Relaxed structures from a DFT study of the reaction Ge-Se + HCl → Ge-Cl + H-Se of one molecule with one Ge-Se bond in amorphous GeSe2

They can include metastable forms, forms that only their symmetry keeps from distorting, and reference structures, such as a clean host or a free molecule. Many lattices were held, and may come from another functional. Learned potentials proposed many of the starting structures, and made any amorphous part.

A cell of the film with the gas or its products, at a minimum along the reaction's path (1 Cl, 34 Ge, 1 H and 68 Se atoms), relaxed in r2SCAN+rVV10:
104
Lattice="14.4029 -0.4137 -0.1666 -0.4284 14.7986 0.2895 -0.1702 0.2859 14.8278" pbc="T T T"
Se 12.794 0.142 -0.11
Ge 5.5 6.837 0.313
Se 8.971 5.55 0.398
Se 5.397 4.453 0.627
Se 9.183 12.766 0.838
Se 0.807 12.684 0.864
Se 9.703 1.996 0.977
Se 5.805 11.368 1.129
Se 12.699 5.143 1.331
Ge 6.982 13.401 1.337
Se -0.16 9.187 1.725
Ge 3.413 8.132 2.059
Cl 10.865 8.292 2.124
Ge 12.741 7.219 2.446
Se 5.695 7.725 2.533
Se 0.739 1.578 2.624
Se 1.879 6.512 2.859
Se 7.452 -0.112 3.048
Ge 5.096 4.309 2.992
Se 2.673 10.131 3.032
Se 11.621 -0.109 3.067
Ge 4.566 11.524 3.14
Se 3.462 13.6 3.237
Se 4.603 1.967 3.296
Se 7.19 4.707 4.064
Se -0.317 12.8 4.085
Ge 13.832 -0.076 4.249
Ge 2.346 2.033 4.232
Ge 3.351 5.427 4.318
Se 13.541 6.715 4.638
H 9.042 7.691 4.646
Se 9.794 6.419 4.671
Se 6.028 11.014 4.936
Ge 10.412 0.085 5.044
Ge 1.804 13.235 4.963
Se 11.477 3.418 5.233
Ge 6.756 13.243 5.223
Se 9.338 2.247 5.278
Ge 6.432 1.736 5.453
Se 1.967 3.976 5.531
Se 4.461 6.803 5.884
Ge 11.612 7.365 5.861
Se 2.291 0.44 5.99
Se 11.534 9.735 6.034
Se 8.938 12.875 6.046
Se 1.023 9.881 6.09
Ge 6.22 5.187 6.21
Se 2.521 11.603 6.593
Se 5.323 14.378 6.711
Se 12.134 0.343 6.811
Se 5.473 3.158 7.18
Ge 13.569 10.093 7.29
Se 7.957 6.285 7.423
Ge 11.864 4.098 7.502
Se 14.018 3.238 7.974
Se 11.865 6.424 8.021
Se -0.363 12.802 7.997
Se 1.729 6.796 8.15
Se 5.145 8.945 8.264
Ge 11.98 13.162 8.631
Ge 10.807 1.01 8.784
Se 10.385 11.482 8.85
Se 8.63 0.131 8.929
Se 10.293 3.283 9.078
Ge 6.731 7.36 9.122
Se 6.608 11.52 9.141
Ge 3.631 7.532 9.412
Se 13.297 9.155 9.462
Ge 0.562 7.893 9.917
Ge 8.554 12.676 9.861
Se 2.445 0.26 9.983
Se 12.4 -0.102 10.168
Se 2.511 4.055 10.2
Se 5.191 5.937 10.243
Se 8.544 8.354 10.308
Ge 0.167 4.352 10.353
Se 6.059 0.202 10.816
Se 13.714 5.93 11.088
Se 2.471 8.736 11.066
Ge 7.252 10.225 11.058
Ge 1.927 2.106 11.425
Se 14.119 2.314 11.871
Se 8.524 11.937 12.125
Ge 3.497 14.624 12.082
Se 9.603 0.569 12.333
Se -0.327 13.734 12.333
Se 7.186 3.467 12.527
Se 5.536 9.417 12.475
Ge 7.286 1.086 12.64
Se 10.997 4.335 12.791
Se 3.451 12.37 12.809
Se 0.465 10.057 13.072
Se 11.53 8.028 13.182
Se 3.213 1.494 13.319
Se 6.963 7.714 13.507
Ge 1.182 12.298 13.472
Ge 9.02 3.78 14.007
Ge 12.981 9.54 14.337
Ge 13.056 13.121 14.323
Ge 11.072 6.064 14.413
Se 11.473 11.364 14.395
Se 3.246 8.131 14.532
Ge 10.246 0.356 14.607
Se 6.172 0.649 14.681

A cell of the film after the reaction (1 Cl, 34 Ge, 1 H and 68 Se atoms), relaxed in r2SCAN+rVV10:
104
Lattice="14.4029 -0.4137 -0.1666 -0.4284 14.7986 0.2895 -0.1702 0.2859 14.8278" pbc="T T T"
Se 8.935 5.376 0.309
Ge 5.538 6.874 0.299
Se 5.405 4.488 0.548
Se 9.142 12.672 0.764
Se 9.687 1.898 0.86
Se 0.755 12.658 0.884
Se 5.742 11.356 1.048
Se 12.746 5.064 1.23
Ge 6.962 13.361 1.289
Ge 3.408 8.173 2.04
Se 13.751 8.828 1.963
Cl 10.346 7.715 2.214
Ge 12.376 7.005 2.524
Se 5.684 7.717 2.545
Se 0.717 1.347 2.577
Ge 5.099 4.31 2.904
Se 1.822 6.632 2.877
Se 7.481 -0.146 2.995
Se 2.615 10.161 2.993
Se 4.532 1.972 3.102
Ge 4.533 11.515 3.071
Se 3.503 13.624 3.211
Se 11.283 14.5 3.335
Se 7.176 4.639 4.03
Ge 2.324 2.016 4.114
Ge 3.32 5.428 4.202
Ge 13.894 -0.255 4.257
Se -0.093 12.609 4.331
H 9.716 9.469 4.737
Se 12.808 6.358 4.755
Se 6.063 10.947 4.798
Ge 10.514 -0.077 5.024
Ge 6.788 13.174 5.149
Ge 2.018 13.279 5.085
Se 11.057 3.647 5.203
Ge 6.309 1.667 5.299
Se 9.316 2.01 5.327
Se 1.817 3.996 5.296
Se 9.189 8.328 5.522
Se 4.433 6.719 5.845
Se 12.404 9.951 5.908
Se 8.97 12.712 5.938
Se 2.362 0.558 5.973
Ge 6.108 5.018 6.146
Ge 11.415 7.784 6.122
Se 12.262 0.295 6.746
Se 5.379 14.292 6.676
Se 1.843 9.956 6.835
Se 3 11.993 6.867
Se 5.232 3.016 7.029
Se 7.922 5.862 7.436
Ge 11.644 4.212 7.486
Ge -0.287 10.593 7.71
Se 13.868 3.443 7.847
Se 11.542 6.53 8.145
Se 1.712 6.788 8.149
Se 5.239 8.837 8.179
Se -0.01 12.906 8.26
Se 10.618 11.406 8.594
Ge 12.194 13.123 8.599
Ge 10.85 0.924 8.695
Se 8.712 -0.055 8.835
Ge 6.782 7.194 9.029
Se 6.829 11.339 8.986
Se 10.237 3.174 9.095
Ge 3.664 7.512 9.369
Se 13.367 9.134 9.53
Ge 8.776 12.497 9.703
Se 2.469 0.222 9.908
Se 2.436 4.008 10.021
Ge 0.604 7.861 9.986
Se 5.18 5.856 10.168
Se 8.615 8.128 10.22
Ge 0.102 4.336 10.274
Se 11.98 14.621 10.428
Ge 7.404 10.067 10.932
Se 13.761 5.901 11.144
Se 2.545 8.72 11.059
Se 5.64 14.745 11.072
Ge 1.927 2.076 11.311
Se 14.112 2.265 11.774
Se 8.78 11.717 11.95
Ge 3.467 14.538 12.03
Se 9.582 0.438 12.24
Se -0.341 13.505 12.291
Se 7.186 3.331 12.384
Se 5.657 9.402 12.393
Ge 7.267 0.95 12.554
Se 11.002 4.265 12.688
Se 3.402 12.293 12.812
Se 3.233 1.483 13.209
Se 11.44 8.012 13.299
Se 0.517 9.847 13.396
Se 7.014 7.679 13.478
Ge 1.158 12.155 13.54
Ge 9.013 3.653 13.865
Ge 13.036 13.048 14.279
Ge 11.037 5.942 14.367
Se 11.45 11.297 14.37
Ge 10.217 0.246 14.511
Se 3.312 8.191 14.507
Ge 12.918 9.448 14.524
Se 12.593 0.364 14.599
Se 6.17 0.613 14.622

A cell of the film with the gas or its products, at a minimum along the reaction's path (1 Cl, 34 Ge, 1 H and 68 Se atoms), relaxed in r2SCAN+rVV10:
104
Lattice="14.85 -0.4396 0.6758 -0.4417 14.331 0.0771 0.707 0.0677 14.2996" pbc="T T T"
H 2.909 10.881 0.74
Se 2.806 4.219 0.822
Se 6.658 3.372 0.92
Se 13.314 6.018 0.945
Se 0.223 9.576 1.108
Ge 4.336 2.336 1.274
Se 10.252 3.266 1.524
Ge 12.892 8.273 1.529
Cl 3.288 10.222 1.831
Se 8.487 9.706 2.073
Se 3.861 13.614 2.302
Ge 12.141 4.503 2.36
Ge 13.088 1.097 2.578
Se 6.199 6.916 2.598
Ge 5.797 11.973 2.591
Ge 8.677 7.248 2.762
Se 14.039 3.221 2.944
Ge 6.201 4.608 2.903
Se 10.825 0.799 3.272
Ge 0.748 8.709 3.263
Se 11.605 8.847 3.44
Se 1.483 1.578 3.515
Se 2.901 7.693 3.515
Se 14.638 -0.397 3.665
Se 3.967 4.109 3.667
Se 6.825 13.975 3.699
Se 10.655 12.875 4.162
Se 7.768 3.632 4.391
Se 10.99 5.11 4.363
Se 14.44 6.341 4.693
Se 0.538 10.581 4.71
Ge 12.23 7.053 4.847
Se 4.216 11.436 5.117
Ge 8.522 13.2 5.144
Se 8.05 7.522 5.457
Ge 0.95 2.053 5.828
Se 2.658 7.632 5.833
Ge 4.279 3.589 5.956
Ge 2.451 10.008 6.002
Se 8.2 11.039 6.034
Ge 7.558 5.234 6.094
Se 5.148 1.553 6.593
Se 13.471 2.144 6.635
Se 9.345 0.584 6.698
Se 2.022 3.988 6.697
Ge 5.974 11.221 6.764
Se 1.233 14.308 6.834
Se 11.826 7.929 7.004
Se 5.433 5.357 7.115
Ge 9.588 7.287 7.318
Se 5.478 9.031 7.431
Se 9.279 4.959 7.7
Se 2.057 10.939 8.136
Se 5.543 13.111 8.11
Se 12.475 13.079 8.223
Se 0.321 7.344 8.327
Ge 7.998 -0.049 8.541
Ge 13.106 1.039 8.7
Ge 5.105 2.626 8.874
Ge 1.482 0.403 9.065
Se 9.054 8.651 9.187
Ge 0.362 9.602 9.168
Se 3.802 7.025 9.627
Se 7.299 1.86 9.719
Se 11.132 1.895 9.686
Ge 5.63 8.559 9.743
Se 12.917 9.857 9.788
Se 3.688 0.483 10.047
Se 7.532 7.209 10.238
Se 8.624 12.883 10.248
Se 14.805 1.68 10.269
Ge 13.106 12.164 10.282
Se 0.407 6.15 10.353
Se 0.459 12.863 10.448
Se 5.55 10.761 10.548
Ge 10.625 0.042 11.123
Ge 2.156 7.533 11.21
Se 11.896 7.054 11.262
Se 1.153 9.637 11.4
Se 2.344 3.647 11.502
Se 5.83 4.669 11.814
Se 9.036 4.256 11.906
Se 11.889 13.018 12.105
Ge 3.264 1.581 12.175
Se 9.54 9.898 12.381
Se 12.833 3.724 12.625
Ge 11.019 5.26 12.553
Ge 3.798 4.938 12.928
Ge 5.551 10.733 12.904
Se 5.492 1.259 13.077
Ge 11.196 8.38 13.092
Se 3.431 11.838 13.11
Se 9.896 0.895 13.24
Se 2.856 7.082 13.379
Ge 7.518 5.486 13.459
Se 6.146 8.631 13.836
Se 2.144 0.434 13.933
Ge 11.855 2.062 13.995
Se 7.21 12.112 13.977
Se 12.794 9.783 14.129
Ge 8.155 9.883 14.303
Ge 3.878 13.798 14.386
Se 13.7 0.654 14.539
Se 10.501 6.608 14.515

A cell of the film with the gas or its products, at a minimum along the reaction's path (1 Cl, 34 Ge, 1 H and 68 Se atoms), relaxed in r2SCAN+rVV10:
104
Lattice="14.85 -0.4396 0.6758 -0.4417 14.331 0.0771 0.707 0.0677 14.2996" pbc="T T T"
Se 2.826 4.165 0.834
Se 6.665 3.332 0.922
Se 13.323 6.021 0.909
Se 0.282 9.562 1.001
Ge 4.355 2.284 1.281
Se 10.241 3.302 1.508
Ge 12.929 8.292 1.45
Cl 3.419 10.195 1.8
H 3.162 11.499 2.031
Se 8.383 9.746 2.074
Ge 12.124 4.549 2.346
Se 3.673 13.496 2.324
Ge 13.056 1.138 2.579
Se 6.195 6.873 2.594
Ge 8.66 7.291 2.744
Ge 5.821 12.03 2.659
Ge 6.226 4.567 2.913
Se 13.999 3.258 2.989
Se 10.777 0.819 3.22
Ge 0.762 8.68 3.158
Se 11.632 8.918 3.34
Se 2.829 7.508 3.398
Se 1.453 1.608 3.51
Se 14.592 -0.359 3.68
Se 4 4.057 3.69
Se 6.78 14.046 3.775
Se 10.593 12.886 4.088
Se 10.947 5.2 4.319
Se 7.797 3.615 4.413
Se 0.65 10.608 4.537
Se 14.392 6.394 4.678
Ge 12.194 7.144 4.792
Se 4.269 11.493 5.141
Ge 8.512 13.227 5.16
Se 8.018 7.535 5.44
Se 2.714 7.621 5.725
Ge 0.954 2.071 5.832
Ge 2.497 9.996 5.892
Ge 4.306 3.563 5.985
Se 8.212 11.047 6.017
Ge 7.575 5.241 6.092
Se 5.172 1.529 6.635
Se 1.686 -0.01 6.738
Se 9.382 0.576 6.729
Se 13.478 2.167 6.665
Se 2.047 3.989 6.711
Ge 6.005 11.214 6.804
Se 11.777 8.05 6.935
Se 5.459 5.337 7.134
Ge 9.566 7.345 7.297
Se 5.458 9.023 7.433
Se 9.314 5.01 7.69
Se 2.049 10.906 8.031
Se 5.588 13.09 8.168
Se 12.498 13.072 8.211
Se 0.335 7.3 8.276
Ge 8.041 -0.065 8.58
Ge 13.125 1.027 8.711
Ge 5.131 2.605 8.912
Ge 1.507 0.392 9.052
Ge 0.383 9.56 9.1
Se 9.018 8.698 9.172
Se 3.817 6.95 9.619
Se 11.15 1.867 9.704
Ge 5.605 8.53 9.747
Se 7.323 1.832 9.764
Se 12.94 9.836 9.753
Se 3.704 0.469 10.052
Se 7.538 7.22 10.226
Se 14.823 1.652 10.287
Se 0.376 6.131 10.316
Ge 13.144 12.139 10.258
Se 8.673 12.848 10.261
Se 0.511 12.812 10.389
Se 5.433 10.706 10.583
Ge 10.671 0.007 11.142
Se 11.843 7.075 11.228
Ge 2.15 7.482 11.177
Se 1.196 9.61 11.327
Se 2.336 3.625 11.511
Se 5.832 4.627 11.829
Se 9.033 4.24 11.917
Se 11.961 13.001 12.103
Ge 3.241 1.555 12.179
Se 9.495 9.938 12.395
Ge 11.002 5.283 12.541
Se 12.816 3.747 12.602
Ge 3.799 4.9 12.937
Ge 5.398 10.684 12.95
Se 5.457 1.196 13.114
Ge 11.164 8.411 13.066
Se 3.313 11.816 13.074
Se 9.915 0.866 13.244
Se 2.831 7.038 13.362
Ge 7.51 5.455 13.469
Se 6.099 8.575 13.812
Se 2.079 0.423 13.912
Ge 11.846 2.091 13.983
Se 7.085 12.084 13.963
Se 12.813 9.795 14.052
Ge 8.069 9.883 14.291
Ge 3.78 13.724 14.36
Se 13.71 0.717 14.536
Se 10.499 6.639 14.505

A cell of the film with the gas or its products, at a minimum along the reaction's path (1 Cl, 34 Ge, 1 H and 68 Se atoms), relaxed in r2SCAN+rVV10:
104
Lattice="14.85 -0.4396 0.6758 -0.4417 14.331 0.0771 0.707 0.0677 14.2996" pbc="T T T"
Se 13.306 6.054 0.964
Se -0.006 9.867 1.021
Se 3.021 4.673 1.097
Se 6.523 3.007 1.23
Ge 4.005 2.433 1.472
Ge 12.788 8.29 1.538
Se 10.258 3.249 1.632
Se 3.678 13.283 2.133
Se 8.594 9.487 2.243
Ge 12.2 4.475 2.369
Ge 13.095 1.076 2.697
Ge 5.629 11.695 2.711
Se 14.137 3.193 2.759
Se 6.362 6.723 2.79
Ge 8.849 7.024 2.917
Se 3.091 8.56 2.887
Ge 6.253 4.425 3.114
Ge 0.772 9.033 3.078
Se 10.878 0.895 3.577
Se 1.497 1.654 3.636
Se 11.624 8.772 3.559
Se 6.813 13.778 3.574
Se 14.673 -0.356 3.821
Se 3.987 4.171 3.903
Se 11.297 5.004 4.514
Se 10.675 12.981 4.509
Se 7.877 3.496 4.565
Se 14.766 6.531 4.601
Se 0.508 10.775 4.665
Ge 12.481 7.01 4.883
Se 3.255 8.053 5.174
Se 4.226 11.848 5.243
Ge 8.401 13.164 5.21
Se 8.184 7.446 5.521
Ge 2.508 10.243 5.816
Ge 0.922 2.178 5.937
Ge 4.275 3.618 6.169
Ge 7.683 5.163 6.197
Se 8.097 11.029 6.174
Se 13.437 2.265 6.746
Se 1.62 0.09 6.823
Se 9.02 0.571 6.796
Se 5.157 1.596 6.826
Se 2.027 4.06 6.903
Ge 5.88 11.222 6.933
Se 12.03 7.8 7.075
Se 5.532 5.426 7.151
Ge 9.761 7.218 7.353
Se 5.37 8.979 7.477
Se 9.432 4.893 7.775
Se 0.502 7.49 8.013
Se 2.044 11.069 7.984
Se 12.438 13.121 8.243
Se 5.431 12.912 8.518
Ge 7.861 -0.146 8.73
Ge 13.017 1.08 8.761
Ge 0.398 9.666 9.001
Ge 1.388 0.538 9.113
Ge 5.164 2.755 9.05
Se 9.077 8.597 9.177
Se 3.832 6.683 9.597
Se 11.013 1.859 9.746
Ge 5.613 8.254 9.751
Se 12.929 9.868 9.778
Se 0.373 6.171 9.949
Se 7.201 1.721 9.994
Se 3.569 0.768 10.066
Se 7.628 7.056 10.192
Ge 13.112 12.174 10.279
Se 14.657 1.727 10.38
Se 8.613 12.808 10.366
Se 0.485 12.895 10.404
Se 5.291 10.293 10.87
Ge 2.108 7.439 11.006
Ge 10.607 -0.004 11.21
Se 11.84 6.879 11.229
Se 1.268 9.619 11.198
Se 2.003 3.701 12.033
Se 8.962 4.104 11.962
Se 5.745 4.746 11.963
H 3.296 12.217 12.012
Se 11.915 12.988 12.138
Se 4.608 12.871 12.168
Ge 3.07 1.645 12.283
Se 9.491 9.816 12.445
Ge 10.942 5.135 12.589
Se 12.786 3.634 12.721
Ge 11.155 8.261 13.017
Ge 3.711 5.017 13.103
Se 2.648 7.123 13.249
Ge 5.545 10.094 13.214
Se 9.873 0.795 13.349
Se 5.266 1.739 13.285
Ge 7.51 5.155 13.711
Se 2.106 0.14 13.849
Ge 11.819 1.981 14.116
Se 6.432 8.086 14.067
Se 12.708 9.701 14.07
Cl 3.621 10.314 14.214
Se 7.098 11.67 14.162
Ge 3.972 13.905 14.221
Se 10.428 6.547 14.49
Ge 8.273 9.579 14.472
Se 13.589 0.489 14.704

A cell of the film after the reaction (1 Cl, 34 Ge, 1 H and 68 Se atoms), relaxed in r2SCAN+rVV10:
104
Lattice="14.85 -0.4396 0.6758 -0.4417 14.331 0.0771 0.707 0.0677 14.2996" pbc="T T T"
Se 13.327 6.011 0.968
Se -0.009 9.831 0.965
Se 3.036 4.758 1.116
Se 6.502 3.01 1.227
Ge 3.964 2.487 1.451
Ge 12.785 8.252 1.5
Se 10.265 3.209 1.635
Se 3.757 13.383 2.119
Se 8.585 9.469 2.245
Ge 12.201 4.449 2.371
Ge 13.109 1.056 2.697
Ge 5.641 11.73 2.701
Se 14.14 3.176 2.787
Se 6.345 6.718 2.791
Se 3.081 8.579 2.834
Ge 8.834 7.009 2.911
Ge 0.764 9.037 3.038
Ge 6.242 4.419 3.118
Se 10.88 0.852 3.545
Se 11.627 8.756 3.52
Se 1.507 1.647 3.637
Se 6.844 13.794 3.578
Se 14.686 -0.367 3.83
Se 3.979 4.145 3.908
Se 11.297 4.999 4.51
Se 10.686 12.953 4.519
Se 7.879 3.502 4.56
Se 14.773 6.545 4.603
Se 0.504 10.809 4.592
Ge 12.482 7.008 4.865
Se 3.275 8.11 5.129
Se 4.232 11.895 5.219
Ge 8.415 13.16 5.22
Se 8.182 7.451 5.513
Ge 2.498 10.293 5.756
Ge 0.926 2.183 5.937
Ge 4.274 3.633 6.183
Ge 7.677 5.172 6.187
Se 8.081 11.03 6.186
Se 13.437 2.257 6.747
Se 1.646 0.106 6.823
Se 9.04 0.567 6.806
Se 5.191 1.627 6.847
Se 2.024 4.067 6.91
Ge 5.857 11.231 6.925
Se 5.518 5.471 7.112
Se 12.025 7.808 7.053
Ge 9.759 7.22 7.343
Se 5.333 8.988 7.465
Se 9.424 4.896 7.77
Se 2.03 11.099 7.927
Se 0.518 7.49 7.983
Se 12.467 13.107 8.24
Se 5.424 12.928 8.51
Ge 7.882 -0.18 8.726
Ge 13.023 1.065 8.761
Ge 0.414 9.67 8.957
Ge 1.395 0.544 9.114
Ge 5.221 2.78 9.068
Se 9.061 8.605 9.157
Se 3.831 6.666 9.6
Se 11.011 1.824 9.746
Ge 5.601 8.25 9.736
Se 12.944 9.857 9.767
Se 0.347 6.205 9.939
Se 7.21 1.656 10.033
Se 3.564 0.84 10.07
Se 7.619 7.057 10.174
Ge 13.143 12.159 10.277
Se 14.657 1.725 10.379
Se 8.633 12.764 10.353
Se 0.515 12.895 10.402
Se 5.284 10.296 10.838
Ge 2.099 7.455 10.983
Se 1.322 9.656 11.135
Ge 10.618 -0.042 11.209
Se 11.767 6.831 11.197
H 5.731 13.782 11.84
Se 8.914 4.063 11.993
Se 5.721 4.796 11.975
Se 1.959 3.739 12.095
Se 11.928 12.953 12.133
Se 4.603 12.879 12.166
Ge 3.045 1.687 12.291
Se 9.446 9.758 12.453
Ge 10.907 5.09 12.582
Se 12.762 3.606 12.699
Ge 11.118 8.208 13.004
Ge 3.686 5.07 13.119
Se 2.618 7.174 13.238
Ge 5.538 10.118 13.184
Se 5.253 1.84 13.253
Se 9.885 0.751 13.352
Ge 7.489 5.166 13.734
Se 2.161 0.146 13.864
Se 12.707 9.64 14.016
Ge 11.829 1.95 14.113
Se 6.348 8.112 14.115
Cl 3.588 10.469 14.104
Se 7.11 11.669 14.134
Ge 4.058 13.984 14.196
Se 10.441 6.495 14.5
Ge 8.236 9.566 14.49
Se 13.626 0.489 14.694

A cell of the film with the gas or its products, at a minimum along the reaction's path (1 Cl, 34 Ge, 1 H and 68 Se atoms), relaxed in r2SCAN+rVV10:
104
Lattice="14.4688 0.1733 -0.3084 0.1747 14.6776 0.3222 -0.3135 0.3205 15.156" pbc="T T T"
Ge 10.37 3.595 0.006
Se 0.642 5.597 0.183
Ge 1.448 3.348 0.335
Se 11.563 9.013 0.595
Se 6.321 12.434 0.566
Ge 2.303 9.29 0.677
Ge 14.387 0.999 0.913
Se 12.29 4.686 0.923
Se 3.92 7.607 0.927
Ge 4.834 14.376 0.89
Ge 6.912 2.979 1.122
Se 8.188 9.902 1.586
Se 10.344 13.069 1.598
Se 0.406 13.126 1.68
Se 9.16 2.795 1.87
Se 12.308 1.489 2.013
Se 5.722 1.21 2.11
Se 6.146 5.06 2.15
Se 1.491 2.167 2.4
Ge 10.158 8.666 2.489
Se 1.226 9.743 2.74
Se 9.363 6.476 2.756
Ge 5.625 12.003 2.776
Se 3.772 13.417 2.914
Ge 11.522 5.506 3.013
Ge 9.13 11.662 3.07
Se 5.201 9.683 3.19
Se 13.224 7.135 3.265
Ge 11.647 14.178 3.26
Ge 3.074 9.7 4.224
Se 7.382 12.604 4.325
Ge 6.2 4.413 4.433
Se 10.433 10.1 4.354
Se 13.2 12.953 4.56
Se 10.011 0.257 4.654
Se 11.476 3.903 4.774
Se 7.288 2.374 4.979
Se 3.979 3.89 5.173
Se 3.233 7.72 5.498
Se 2.497 11.585 5.527
Ge 13.163 7.56 5.613
Se 14.158 9.712 5.628
Se 7.132 6.187 5.827
Ge 5.258 2.186 6.21
Ge 11.809 13.812 6.304
Se 4.579 14.673 6.359
Se 10.963 7.514 6.485
Ge 10.622 5.18 6.612
Ge 1.434 8.26 6.954
Se 10.696 11.839 7.119
Se 12.911 0.518 7.36
Se 8.36 4.952 7.356
Se 0.227 6.251 7.362
Ge 3.061 11.286 7.812
Se 5.435 11.434 7.977
Se 1.948 2.185 8.07
Se 11.969 4.042 8.307
Se 5.859 2.747 8.424
Se 1.649 13.109 8.416
Ge 3.307 14.802 8.364
Ge 11.007 1.546 8.546
Se 3.477 5.761 8.881
Se 2.217 9.349 8.912
Se 12.737 9.51 9.015
Ge 3.693 3.406 9.136
Ge 9.667 12.324 9.194
Se 7.988 14.014 9.274
Se 8.823 10.207 9.85
Ge 5.961 12.837 9.823
Se 10.009 6.883 10.229
Se 4.424 14.506 10.445
Se 12.303 1.519 10.649
Ge 11.465 5.032 10.565
Se 11.396 13.07 10.627
Ge 12.041 8.026 10.722
Se 8.569 2.88 10.757
Ge 12.695 11.085 10.795
Se 6.433 5.808 10.966
Ge 4.027 5.567 11.216
Se 13.445 6.182 11.2
Se 3.53 3.261 11.503
Se 0.39 11.78 11.561
Ge 10.766 2.926 11.697
Se 5.874 11.746 11.925
Ge 8.044 10.854 12.002
Se 2.707 7.185 12.341
Ge 7.676 4.353 12.417
Se 11.821 9.624 12.462
Se 8.014 8.862 13.284
Se 9.413 12.203 13.476
Se 9.293 5.593 13.681
Se 10.703 2.042 13.887
Se 6.375 2.957 13.887
Ge 0.472 11.391 13.892
Se 3.193 0.675 13.957
H 5.889 5.184 14.18
Se -0.255 2.2 14.251
Cl 5.847 6.492 14.32
Se 0.138 9.069 14.443
Ge 2.558 6.35 14.601
Se 3.32 4.098 14.72
Ge 9.31 10.218 14.716
Se 2.67 11.625 14.725
Se 13.288 12.965 14.671

A cell of the film with the gas or its products, at a minimum along the reaction's path (1 Cl, 34 Ge, 1 H and 68 Se atoms), relaxed in r2SCAN+rVV10:
104
Lattice="14.4688 0.1733 -0.3084 0.1747 14.6776 0.3222 -0.3135 0.3205 15.156" pbc="T T T"
Ge 10.204 3.69 0.046
Ge 1.487 3.18 0.212
Se 0.613 5.415 0.183
H 6.092 7.507 0.369
Se 6.39 12.258 0.539
Se 11.617 8.936 0.554
Ge 2.38 9.192 0.613
Cl 7.303 7.095 0.676
Se 3.906 7.386 0.698
Ge 14.405 0.888 0.843
Se 12.211 4.712 0.854
Ge 4.915 14.213 0.941
Ge 6.782 2.8 1.23
Se 8.323 9.944 1.613
Se 0.334 13.006 1.629
Se 10.38 13.138 1.567
Se 12.304 1.507 1.838
Se 9.037 3.041 1.999
Se 5.477 4.636 2.075
Se 5.907 0.868 2.233
Se 1.583 2.017 2.281
Ge 10.268 8.707 2.505
Se 1.379 9.528 2.732
Ge 5.71 11.8 2.749
Se 3.795 13.133 2.862
Ge 11.639 5.496 3.011
Se 9.521 6.542 3.022
Se 5.319 9.46 3.098
Ge 9.243 11.698 3.056
Ge 11.68 14.248 3.218
Se 13.417 7.032 3.257
Ge 3.236 9.537 4.208
Se 10.657 10.2 4.296
Se 7.419 12.441 4.345
Ge 6.017 4.426 4.368
Se 9.987 0.274 4.578
Se 13.265 13.099 4.558
Se 11.549 3.889 4.763
Se 7.276 2.465 4.855
Se 3.912 3.871 5.382
Se 2.658 11.458 5.475
Se 7.019 6.303 5.568
Ge 13.306 7.512 5.591
Se 3.398 7.616 5.563
Se 14.324 9.655 5.592
Ge 5.294 2.102 6.121
Se 4.602 14.598 6.238
Ge 11.794 13.895 6.272
Ge 10.585 5.264 6.473
Se 11.11 7.562 6.47
Ge 1.565 8.191 6.965
Se 8.276 5.152 7.136
Se 10.77 11.888 7.098
Se 12.661 0.677 7.426
Se 0.341 6.193 7.366
Ge 3.167 11.239 7.783
Se 2.079 2.175 8.03
Se 5.545 11.404 7.972
Ge 10.535 1.77 8.141
Se 6.017 2.522 8.322
Se 11.744 4.106 8.277
Se 1.712 13.062 8.313
Ge 3.371 14.757 8.273
Se 3.884 5.69 8.876
Se 2.332 9.311 8.912
Se 12.841 9.321 8.984
Ge 3.917 3.313 9.07
Ge 9.85 12.399 9.214
Se 8.133 14.059 9.335
Se 8.947 10.301 9.811
Ge 6.082 12.846 9.789
Se 9.829 6.975 10.18
Se 4.461 14.446 10.369
Se 11.215 1.349 10.483
Ge 11.11 5.015 10.53
Se 11.699 12.982 10.597
Ge 11.951 7.93 10.683
Ge 12.844 10.918 10.735
Se 7.846 3.403 10.897
Ge 3.866 5.497 11.262
Se 13.153 5.973 11.259
Se 3.719 3.135 11.423
Se 0.571 11.543 11.504
Ge 10.093 3.035 11.622
Se 6.003 11.796 11.904
Ge 8.188 10.945 11.967
Se 2.2 6.957 12.115
Se 11.887 9.533 12.422
Se 5.722 6.356 12.51
Ge 7.255 4.586 12.873
Se 8.053 8.966 13.231
Se 9.566 12.235 13.476
Se 10.504 2.2 13.801
Se 9.149 5.724 13.766
Ge 0.547 11.287 13.841
Se 3.309 0.591 14.01
Se 6.488 2.695 14.064
Se -0.224 2.013 14.152
Ge 2.413 6.213 14.383
Se 3.319 4.01 14.483
Se 0.149 8.997 14.474
Se 13.347 12.919 14.512
Ge 9.389 10.236 14.701
Se 2.74 11.531 14.691
